Simulation summary

r²SCAN gives the (1 0 0) surface of orthorhombic HfCoSi₃ (Cmmm, no. 65) (film thickness 5.7 Å) a ⟨dNN⟩ of 2.326 Å, a slab thickness between the outermost nuclei of 4.111 Å and a separation of the closest pair of atoms of 2.143 Å.
r²SCAN predicts that the (0 1 0) surface of orthorhombic In₂VO₅ (Cmcm, no. 63) (film thickness 10.7 Å) has a ⟨dNN⟩ of 1.933 Å, a slab thickness between the outermost nuclei of 9.486 Å and a separation of the closest pair of atoms of 1.688 Å.
r²SCAN gives the (1 1 0) surface of tetragonal CaZn₂Al₂ (P4/nmm, no. 129) (film thickness 6.2 Å) a ⟨dNN⟩ of 2.649 Å, a slab thickness between the outermost nuclei of 4.680 Å and a separation of the closest pair of atoms of 2.466 Å.
HSE predicts that the (010) surface of Cd4HgSeTe4 (Cm) (9.1 Å film) has a ⟨dNN⟩ of 2.732 Å, a slab thickness between the outermost nuclei of 7.468 Å and a separation of the closest pair of atoms of 2.595 Å.
r²SCAN predicts that the (0 1 0) surface of orthorhombic Hf₂TiN (Immm, no. 71) (film thickness 10.2 Å) has a ⟨dNN⟩ of 2.138 Å, a slab thickness between the outermost nuclei of 8.545 Å and a separation of the closest pair of atoms of 1.963 Å.
r²SCAN predicts that the (110) surface of Ta2CN (Cmc21) (8.2 Å film) has a ⟨dNN⟩ of 2.140 Å, a slab thickness between the outermost nuclei of 7.158 Å and a separation of the closest pair of atoms of 2.048 Å.
r²SCAN predicts that the (101̄0) surface of rhombohedral LaRh₂NiGa₄ (R3̄m, no. 166) (film thickness 6.0 Å) has a ⟨dNN⟩ of 2.507 Å, a slab thickness between the outermost nuclei of 5.402 Å and a separation of the closest pair of atoms of 2.345 Å.
r²SCAN+D3(BJ) gives an atomically thin sheet of orthorhombic NbGeTe₄ (Cmc2₁, no. 36) (thickness 1 layer) a ⟨dNN⟩ of 2.751 Å, a thickness between the outermost atoms of 7.220 Å, a unit-cell parameter a of 3.836 Å and a b lattice parameter of 10.85 Å.
r²SCAN gives the (1 1 0) surface of orthorhombic OsSi₂ (Cmce, no. 64) (film thickness 9.5 Å) a ⟨dNN⟩ of 2.425 Å, a slab thickness between the outermost nuclei of 8.056 Å and a separation of the closest pair of atoms of 2.374 Å.
r²SCAN predicts that the (10-10) surface of kotulskite (PdTe) (P63/mmc) (3.6 Å film) has a ⟨dNN⟩ of 2.706 Å, a slab thickness between the outermost nuclei of 1.889 Å and a separation of the closest pair of atoms of 2.706 Å.
r²SCAN predicts that the (1 0 1) surface of tetragonal Ti₄NbGe₃ (I4/mcm, no. 140) (film thickness 6.8 Å) has a ⟨dNN⟩ of 2.616 Å, a slab thickness between the outermost nuclei of 5.629 Å and a separation of the closest pair of atoms of 2.591 Å.
GGA-PBEsol gives a thin (112̄0)-oriented layer of MnFe₂Co (~7 Å thick, outermost Mn replaced by Pd) (remark: doubtful) a ⟨dNN⟩ of 2.373 Å, a thickness between the outermost atoms of 6.701 Å and a nearest-neighbour distance from a substitution site to the rest of the slab of 2.524 Å.
r²SCAN gives the (1 0 0) surface of monoclinic Ca₂Rh₂Sb (C2/c, no. 15) (film thickness 14.4 Å) a ⟨dNN⟩ of 2.744 Å, a slab thickness between the outermost nuclei of 12.63 Å and a separation of the closest pair of atoms of 2.553 Å.
r²SCAN predicts that the (0 0 1) surface of orthorhombic LaZnAl (Pnma, no. 62) (film thickness 11.2 Å) has a ⟨dNN⟩ of 2.830 Å, a slab thickness between the outermost nuclei of 10.37 Å and a separation of the closest pair of atoms of 2.634 Å.
GGA-PBEsol predicts that a thin (001)-oriented layer of Sc₃BiTe₂ (about 12 Å thick, orientation given in the ordered crystal's axes, with selenium in place of the outermost tellurium) has a ⟨dNN⟩ of 2.800 Å, a thickness between the outermost atoms of 10.32 Å and a nearest-neighbour distance from a substitution site to the rest of the slab of 2.686 Å.
HSE gives the (0 1 0) surface of monoclinic K₂AgAuS₂ (C2/m, no. 12) (film thickness 12.6 Å) a ⟨dNN⟩ of 2.631 Å, a slab thickness between the outermost nuclei of 10.05 Å and a separation of the closest pair of atoms of 2.322 Å.
HSE06+D3 predicts that an atomically thin sheet of monoclinic AsSBr (P2₁/m, no. 11) (thickness 1 layer) has a ⟨dNN⟩ of 2.434 Å, a thickness between the outermost atoms of 3.689 Å, a unit-cell parameter a of 3.711 Å and a b lattice parameter of 6.507 Å.
HSE gives the (0 0 1) surface of monoclinic NaGaAs (C2/m, no. 12) (film thickness 21.3 Å) a ⟨dNN⟩ of 2.662 Å, a slab thickness between the outermost nuclei of 19.00 Å and a separation of the closest pair of atoms of 2.517 Å.
r²SCAN+D3(BJ) predicts that a sheet of NbS2 (R3m) (4 layers) has a ⟨dNN⟩ of 2.472 Å, a thickness between the outermost atoms of 20.76 Å and an average layer spacing d_avg of 5.899 Å.
r²SCAN predicts that the (101̄0) surface of rhombohedral MgHf₂Pt₄Zn (R3̄m, no. 166) (film thickness 5.2 Å) has a ⟨dNN⟩ of 2.581 Å, a slab thickness between the outermost nuclei of 4.844 Å and a separation of the closest pair of atoms of 2.492 Å.
r²SCAN predicts that the (101̄0) surface of trigonal MgAgCl₃ (P3̄1m, no. 162) (film thickness 11.4 Å) has a ⟨dNN⟩ of 2.410 Å, a slab thickness between the outermost nuclei of 10.48 Å and a separation of the closest pair of atoms of 2.316 Å.
HSE gives the (1 0 1) surface of tetragonal Sr₃Al₂O₆ (I4/mmm, no. 139) (film thickness 3.7 Å) a ⟨dNN⟩ of 1.987 Å, a slab thickness between the outermost nuclei of 3.239 Å and a separation of the closest pair of atoms of 1.759 Å.
r²SCAN predicts that the (112̄0) surface of hexagonal Ta₂WN₃ (P6̄m2, no. 187) (film thickness 4.4 Å) has a ⟨dNN⟩ of 2.102 Å, a slab thickness between the outermost nuclei of 2.786 Å and a separation of the closest pair of atoms of 2.068 Å.
r²SCAN predicts that the (1 1 0) surface of tetragonal Hf₂ZrNi (P4/mmm, no. 123) (film thickness 8.9 Å) has a ⟨dNN⟩ of 2.687 Å, a slab thickness between the outermost nuclei of 6.674 Å and a separation of the closest pair of atoms of 2.507 Å.
r²SCAN gives the (1 0 0) surface of tetragonal Cs₂IrFCl₅ (I4mm, no. 107) (film thickness 7.1 Å) a ⟨dNN⟩ of 2.463 Å, a slab thickness between the outermost nuclei of 6.559 Å and a separation of the closest pair of atoms of 1.956 Å.
GGA-PBEsol predicts that the (101) surface of Mn2FeB2 (P4/mbm) (9.0 Å film) has a ⟨dNN⟩ of 1.986 Å, a slab thickness between the outermost nuclei of 8.408 Å and a separation of the closest pair of atoms of 1.780 Å.
r²SCAN+D3(BJ) gives a sheet of HfBiTe (R-3m) (1 layer) a ⟨dNN⟩ of 2.907 Å, a thickness between the outermost atoms of 3.994 Å and a unit-cell parameter a of 3.754 Å.
HSE gives the (0 1 0) surface of Rh2O3(II)-type Ga₂O₃ (film thickness 5.0 Å) a ⟨dNN⟩ of 1.869 Å, a slab thickness between the outermost nuclei of 4.159 Å and a separation of the closest pair of atoms of 1.791 Å.
r²SCAN predicts that the (0 0 1) surface of orthorhombic ZrCoGa₂ (Cmcm, no. 63) (film thickness 9.5 Å) has a ⟨dNN⟩ of 2.481 Å, a slab thickness between the outermost nuclei of 8.781 Å and a separation of the closest pair of atoms of 2.400 Å.
r²SCAN gives the (1 0 0) surface of tetragonal TaCo₂Al₅ (I4/mmm, no. 139) (film thickness 9.7 Å) a ⟨dNN⟩ of 2.469 Å, a slab thickness between the outermost nuclei of 7.916 Å and a separation of the closest pair of atoms of 2.361 Å.
r²SCAN gives the (1 0 0) surface of tetragonal HfAuAg (P4/nmm, no. 129) (film thickness 10.3 Å) a ⟨dNN⟩ of 2.801 Å, a slab thickness between the outermost nuclei of 8.739 Å and a separation of the closest pair of atoms of 2.745 Å.
r²SCAN+D3(BJ) gives an atomically thin sheet of δ-GaSe (P6₃mc, no. 186) (number of layers: 2) a ⟨dNN⟩ of 2.444 Å, a thickness between the outermost atoms of 12.79 Å and an average layer spacing d_avg of 8.039 Å.